As measured, CdGeAs2 (I-42d) has a shear modulus of 28 GPa and a Young's modulus of 76 GPa. When CdGeAs2 (cadmium germanium arsenide) in No. 26 is calculated with r²SCAN, the shear modulus μ is 28 GPa and the E-modulus is 72 GPa.
We ran r²SCAN+rVV10 on SrY3Si4 in No. 44 and found that its bulk modulus B is 79 GPa.
We ran r²SCAN+rVV10 on Ga5SbAs4 (20-1) in No. 4 and found that its valence band maximum below the vacuum level is 5.04 eV.
When Ti4Au6N3 in No. 166 is calculated with r²SCAN, the shear modulus μ is 58 GPa and the E-modulus is 158 GPa.